Computed values

With optB88-vdW//rev-vdW-DF2, we obtain for SiF3CH3 adsorbed on the Si-terminated HfSi(210) surface (b < c < a) (remark: the same calculation in rev-vdW-DF2 missed its lab check on binding energies) a ΔG of adsorption at 200 °C and a pressure of 10 Pa, harmonic adsorbate model of 0.54 eV, a ΔG of adsorption at 300 °C and a pressure of 10 Pa, harmonic adsorbate model of 0.77 eV and a ΔG of adsorption at 400 °C and a pressure of 10 Pa, harmonic adsorbate model of 1.00 eV.

With DFT (PBEsol), we obtain for perovskite-type SrHfO3 with 2 Er on the Hf sublattice and 1 vacancy on the O sublattice per 8 formula units (most favorable arrangement found, cell and ions relaxed, space group Pm, pseudo-cubic axes with a ≤ b ≤ c, monodomain fixed-strain response at 0 K) (remark: the same calculation in r2SCAN+rVV10 missed its lab check) a lowest principal static k-value of 24.4, a median eigenvalue of the static permittivity tensor εs of 27.2 and a highest principal value of the static permittivity tensor of 33.3.

With r2SCAN with semicore states, we obtain for an In atom (bonded to 6 O at 2.12 to 2.29 Å) in amorphous In-Ga-Zn-O (In:Ga:Zn = 3:1:1) (non-defective cell, melt-quench realization 5) (remark: such values missed their lab check, which had only other elements; a learned potential made the glass) a QCC C_Q for In-115 of -149 MHz.

Calculations on the Ni_{Al} defect in zinc-blende AlAs (charge state 0, 3 unpaired spins, defect concentration 1e20 cm⁻³) with PBEsol (partly with r2SCAN force constants) + T-matrix and Boltzmann transport (remark: the same calculation in r2SCAN missed its lab check; leaves out scattering by the defect's spin or reorientation) yield a 200 K lattice thermal conductivity of 68.5 W/(m K), a 400 K lattice thermal conductivity of 35.2 W/(m K) and a 600 K lattice thermal conductivity of 23.0 W/(m K).

Calculations on an O atom (bonded to C and Si; O-C 1.44 Å, O-Si 1.61 Å; one of 2 alike) of intact adsorbed Si(OEt)4 on clean Al(111) (surface coverage 0.91 nm⁻²) with PBEsol ΔSCF on r2SCAN+rVV10 geometries (remark: not checked against measurements; the hole is probably overscreened in this small cell) yield a core-level O 1s binding-energy shift (relative to O bonded to C and Si in gaseous Si(OEt)4, after adding the adsorbate-free surface's work function) of 0.03 eV.

Calculations on [Rh(H2O)6]³⁺(aq) + C6H4N3⁻(aq) ⇌ [Rh(C6H5N3)(OH)(H2O)4]²⁺(aq) + H2O (ligand, in any protonation state: benzotriazole) with r2SCAN-D4/SMD//B3LYP-D4 with 12 explicit outer waters (remark: the same calculation in ωB97M-V/SMD missed its lab check; the method's mean absolute error on like measurements is 2.9 log units) yield a base-10 logarithm of the binding constant K at 25 °C of 14.4.

With HISS, we obtain for an O-vacancy center plus extra H in the near-interface region of the HfSiO4/Si(001) structure (interface 1 (upper Si(001) against HfSiO4) + 0.4 Å into a-HfSiO4) (remark: one site in one model; shallow levels aren't counted) a defect charge stable across the Si bandgap of 1 e.

Calculations on N_{O}-Ta_{Hf} in monoclinic HfO2 (charge -1, spin 1/2, on the O site with 4 Hf at a mean 2.20 Å, about C1 symmetry, nucleus: O with 2 Hf at 2.01 to 2.14 Å and 1 Ta at 2.05 Å, 2.05 Å from the atom with the most spin) with hybrid DFT (HSE06) yield an isotropic hyperfine interaction with the oxygen-17 nucleus of 3.65 MHz, an axial component of the ¹⁷O hyperfine tensor, (A∥ − A_iso)/2 of -4.09 MHz, a nuclear quadrupole coupling constant of ¹⁷O of -1.73 MHz, an EFG asymmetry parameter η of 0.85, a Voronoi atomic spin population ρ of 0.044 electrons and a p-projected spin magnetization within the atom's PAW sphere of 0.007 electrons.

With rev-vdW-DF2 on r2SCAN+rVV10 geometries, we obtain for Sc adatom on a free-standing 1T-PtS2 monolayer with a nearest-neighbour S divacancy across the layer, one vacancy in the top and one in the bottom face (remark: the same calculation in r2SCAN+rVV10 missed its lab check; the empty opening is metastable) a saddle-point energy for passing through, measured from the free-atom limit of -5.93 eV and a transition-state energy for passing through the sheet, relative to an adatom on the pristine sheet of -1.58 eV.

With BEEF-vdW on rescaled rev-vdW-DF2 geometries, we obtain for Sn substituted for one Mo atom 0.1 Å beneath the Mo/Si-terminated tetragonal MoSi2(110) surface (relaxed Sn position: off-site) (remark: the same calculation in rev-vdW-DF2 missed its lab check on pure metals) an E_f(Sn_Mo) with μ_Sn from solid α-Sn and μ_Mo from solid Mo of 1.42 eV and an E_seg (vs. equivalent site 4.6 Å deep, negative when this site is preferred) of -4.33 eV.

With PBE0-D3(BJ)/SMD//B3LYP-D4, we obtain for Al-N bond breaking by acid hydrolysis (H3O⁺, aqueous) in the AlF2(H2O)-NHAl(OH)2(H2O) cluster model of AlN (explicit solvation by 3 extra waters, 1 molar etchant, hydrolytic mechanism) (remark: this method missed its lab check; includes the metal's uptake of water; the metal may hold too few waters; forms with a further bridge, which can be much lower, were left out) a G_rel of the reactant complex (RC) at 25 °C, with the infinitely separated reactants set to zero of -19.3 kJ/mol, a transition-state Gibbs energy with respect to the separated reactants (Al–N scission, 25 °C) of 41.2 kJ/mol and a Gibbs free energy change from the separated reactants to the product complex at 25 °C of -73.2 kJ/mol.

Calculations on Al_{Si}-Y_{Zr} in zircon-type ZrSiO4 (charge -1, spin 1/2, about Cs symmetry, nucleus: O with 1 Al at 1.80 Å, 1 Zr at 2.28 Å and 1 Y at 2.30 Å, with the most spin) with PBEsol on HSE06 geometries yield an isotropic hyperfine interaction with the oxygen-17 nucleus of -18.4 MHz, an axial component of the ¹⁷O hyperfine tensor, (A∥ − A_iso)/2 of -80.2 MHz, a nuclear quadrupole coupling constant of ¹⁷O of -8.69 MHz and a Voronoi atomic spin population ρ of 0.554 electrons.

Calculations on C_{As}-H_{i} in zinc-blende BAs (charge 0, C3v symmetry, atom: the defect's H, with 1 C and 1 B as neighbours) with DFT (r2SCAN) yield an Einstein frequency along the stiffest axis (all other atoms fixed) of 1826 1/cm, a single-atom vibrational frequency along the axis of intermediate stiffness with all other atoms frozen of 771 1/cm and a single-atom vibrational frequency in the softest direction with all other atoms frozen of 768 1/cm.

Calculations on the Pt_{Al} defect in hexagonal AlTi2C [P63/mmc] with RPBE on r2SCAN geometries (remark: not checked against measurements) yield a solution energy of Pt relative to bulk Pt and bulk Al of -0.21 eV.

Calculations on an Sr atom inserted into amorphous HfO2 (EF = E_CBM − Eg/2) with DD-PBE0 on r2SCAN geometries (remark: not checked against measurements; a learned potential made the glass) yield a preferred charge state of 2 e.

With optB88-vdW//rev-vdW-DF2, we obtain for the reaction CH3OH* → CH3* + OH* on Ru(0001) precovered with 1.9 (MeCp) per nm² (lateral cell area: 1.59 nm²) (remark: the same calculation in rev-vdW-DF2 missed its lab check on clean surfaces' barriers; the clean surface's cell may differ in width) a change in transition-state energy from the clean surface, with both energies relative to the gas of -0.11 eV.

With DFT-LDA, we obtain for perovskite CaTiO3 with 2 Bi for Ca and 1 Ca vacancy in 8 formula units (lowest arrangement found, stress-free, space group Pm) (remark: not checked against measurements) a calculated electronic band gap of 1.90 eV.

With DFT (PBEsol), we obtain for an ordered alloy with B on 1 of 8 In sites in InP [F-43m] (neutral In7BP8 cell of symmetry F-43m, in tension along [111], other stresses relaxed) (remark: the structure may change to another form before the highest stress) a true tensile stress at 6.9% strain of 4.35 GPa, a true tensile stress at 9.4% strain of 5.64 GPa, a true tensile stress at 11.9% strain of 7.14 GPa, a true tensile stress at 14.4% strain of 8.46 GPa, a true tensile stress at 16.9% strain of 9.56 GPa and a true tensile stress at 19.4% strain of 10.4 GPa.

With LAK on r2SCAN geometries, we obtain for an O atom (bonded to 1 In and 2 Ga; 3.96 Å from the defect) at interstitial H (charge +1; as a hydroxyl; nearest metals Ga at 2.4 Å, In at 2.6 Å, Ga at 2.7 Å, In at 2.7 Å and Ga at 2.8 Å) in amorphous indium gallium oxide with an atomic In:Ga ratio of 2:1 (remark: such values missed their lab check; a learned potential made the glass) a C_Q (e²qQ/h) of ¹⁷O of 5.38 MHz.

With TASK on r2SCAN geometries, we obtain for Ia-3 In2O3 with 9.5×10²⁰ Sb atoms/cm³ occupying 3.12% of the In positions (r2SCAN cell dimensions of the dopant-free crystal, periodic neutral dopants on 6-coordinate sites with O ligands, local point group -3, spin-orbit effects excluded) (remark: not checked against measurements; another form is close in energy, and other methods may prefer it; the Fermi level is uncertain) a Fermi level relative to the conduction band minimum of 1.586 eV.

Calculations on initially bare rutile TiO2(110), after replacing 2.6 O per nm² by S (A = 1.15 nm² per surface cell) with r2SCAN+rVV10 (remark: sensitive to the slab's thickness) yield a mean atoms-in-molecules (AIM) charge by Bader partitioning for added S with Ti coordination number 3 of -0.91 e and a d_S-Ti (avg.), added S bound to 3 Ti of 2.459 angstrom.

With DD-PBE0, we obtain for a single H trapped at an O vacancy in amorphous Sn–Zn–O with an Sn:Zn cation ratio of 1:2 (remark: a learned potential made the glass; not checked against measurements) a σ over sites of the lowest single-hop barrier for metal-bonded H to hydroxyl, charge +1 of 0.22 eV and a standard deviation of the easiest single hop's barrier height over sites, for H hopping from metal to metal in charge state +1 of 0.61 eV.

With optB86b-vdW on r2SCAN geometries, we obtain for the Ta_{Hf} defect in hexagonal HfB2 [P6/mmm] (remark: not checked against measurements; may not be converged with the cell's size) a solution energy of Ta relative to bulk Ta and bulk Hf of 0.97 eV.

Calculations on the B adatom on Mo(111) (boron in the energetically favored site, area density 1.9 nm⁻²) with r2SCAN+rVV10 on rescaled rev-vdW-DF2 geometries (remark: the same calculation in rev-vdW-DF2 missed its lab check on pure metals) yield an E_ads(B) vs. BH3(g) − 3/2 H2(g) (exothermic if < 0) of -1.22 eV.

Calculations on the band of the antisymmetric Hf-N stretch of N bonded to two C and Hf (mixed with the rock of CH3 bonded to N; symmetric N-C stretch of CH3 bonded to N; one mode per cell) at the reacting site after the step Ge-O-H* + Hf(NMe2)4 → Ge-O-Hf(NMe2)3* + HNMe2 (earlier: GeCl4 binds at O-H and loses Cl as HCl, then H2O replaces the grafted group's Cl with OH, releasing HCl (three times)) on alpha-cristobalite SiO2 (101) surface carrying 4.9 × 10¹⁴ single silanols/cm² (A_cell = 1.6 nm²) with DFT (PBEsol) (remark: not checked against measurements; the product may have lower forms) yield a surface-normal component of the infrared intensity per cell of 0.8 km/mol.

With r2SCAN with semicore states, we obtain for a Zn atom (bonded to 4 O at 1.94 to 2.06 Å) in amorphous gallium zinc oxide with an atomic Ga:Zn ratio of 1:2 (non-defective cell, melt-quench realization 3) (remark: such values missed their lab check; a learned potential made the glass) a ⁶⁷Zn quadrupole coupling constant (C_Q) of 18.7 MHz.

With DFT (r2SCAN), we obtain for P at the Cu(111)/N-terminated wurtzite AlN(000-1) coincidence interface (0.72 nm² of interface per solute atom, surface cell ratio 13:9, relative rotation 13.9°, residual AlN strain -2.2% / -2.2%) (remark: not checked against measurements; an idealized interface, with no sites tried inside the AlN; the cell's two interfaces act on each other across the thin layer; the fracture surfaces are metastable; the conductor would break within itself first; includes a transfer of charge that parted faces wouldn't have) a ΔE_seg (free surface) for a solute moving from a bulk Cu substitutional site onto the AlN fracture surface, negative if bound of -3.55 eV.

With HSE06 on r2SCAN geometries, we obtain for an O atom (of a hydroxyl; neighbours Zn at 2.07 Å (which has 5 O), Zn at 2.17 Å (4 O), In at 2.21 Å (5 O); H at 0.982 Å; 0.98 Å from the defect) at interstitial H (charge -1; as a hydroxyl; nearest metals In at 2.4 Å, In at 2.5 Å, Zn at 2.6 Å, Zn at 2.8 Å and In at 3.0 Å) in amorphous indium zinc oxide with an atomic In:Zn ratio of 1:3 (remark: such values missed their lab check; a learned potential made the glass; it may ionize in a larger cell; metals trap two of the electrons, and in HSE06 such forms are almost never as stable as charge +1) a C_Q (e²qQ/h) of ¹⁷O of -5.98 MHz and an EFG asymmetry parameter η of 0.65.

With DFT (r2SCAN), we obtain for Mg_{Ga}-V_{Ga} in zinc-blende GaAs [F-43m] (q = -2) (remark: such values missed their lab check, which had only other elements; one k-point can split like atoms by about 0.3 eV) a mean initial-state Ga 2p binding energy shift of 2 atoms at 3.4 Å from the defect centre, relative to the pristine crystal of -0.45 eV, a mean initial-state Ga 2p binding energy shift of 2 atoms at 3.5 Å from the defect centre, relative to the pristine crystal of -0.75 eV, a mean initial-state Ga 2p binding energy shift of 2 atoms at 4.3 Å from the defect centre, relative to the pristine crystal of -0.65 eV, an initial-state Ga 2p core-level binding energy shift relative to the pristine crystal for an atom 5.1 Å from the defect center of -0.64 eV and an initial-state Ga 2p core-level binding energy shift relative to the pristine crystal for an atom 5.5 Å from the defect center of 0.12 eV.

Calculations on vacancy-mediated migration of Mg in hexagonal NbB2 [P6/mmm] (replacing niobium, with a niobium-site vacancy as its partner) with DFT (r2SCAN) (remark: not checked against measurements; the ideal crystal is unstable in this method; activation energies built on it missed their lab check) yield a migration barrier within the (001) plane of 6.23 eV, an upper bound on the migration barrier for three-dimensional diffusion of 8.55 eV and a highest saddle-point energy for solute jumps, relative to the most stable solute–vacancy pair of 2.84 eV.

With DD-RSH-CAM, we obtain for the F_{i} defect in orthorhombic ZnMgO2 [Pmc21] (chemically ordered alloy) (remark: a lower state may be missing; the guest may have taken a host atom's site; the host's gap may be too wide; this method missed its lab check) a (+/-) level relative to the valence band maximum of 3.00 eV and a (+/-) level's depth below the conduction band minimum of 2.73 eV.

Calculations on an unsupported (100) nanosheet comprising 6 cationic layers of orthorhombic Pca21-ZrO2 (polar axis along c, 1×2 supercell, clean surfaces, 1 Ca substituting for Zr in the outermost cation layer, 1 O vacancy, both per 51 Å² supercell) with r2SCAN+rVV10 (remark: not checked against measurements; the doped film is only metastable) yield a Ca solution energy with rock-salt CaO as the Ca source and monoclinic ZrO2 as the sink of -0.074 eV per Ca and a change in the vacuum level difference across the slab relative to the undoped slab (surface closer to the dopants minus surface farther away) of -0.69 eV.